First-principles data

Within WC, Bi4AgCoHf12 [P-62m] (remark: doubtful: it includes the strain energy of another functional's geometry) is found to have an energy of mixing from Hf6CoBi2 and Hf6AgBi2 in the P-62m structure of -29.09 meV/atom.